amorphous InGaZnO4, reaction Zn-O + NH3 → Zn-NH2 + H-O of one molecule with one Zn-O bond, at one 2.01 Å bond picked as typical, with the attacked Zn bonded to 4 O, and the leaving O to 2 Zn and 2 In at angles of 107°, 118° and 127° to the bond, before the molecule comes | r2SCAN+rVV10 (remark: a learned potential made the glass) | Bader charge of the attacked Zn: 1.27 e | Bader charge of the leaving O: -1.28 e
non-crystalline ZnSnO₃, reaction Zn-O + H2 → Zn-H + H-O of one molecule with one Zn-O bond, one representative 1.99 Å bond, the attacked zinc having 4 O neighbours and the leaving O having 4 Zn neighbours at 90°, 109° and 113° from the bond, in the reacted configuration | r2SCAN+rVV10 (remark: a learned potential made the glass; other bonds change too; reducing the cations instead may be far more favourable) | Bader charge of the attacked Zn: 1.18 e | Bader charge of the leaving O: -1.26 e | Bader charge of the molecule's attacking H: -0.36 e | Bader charge of the transferred H: 0.60 e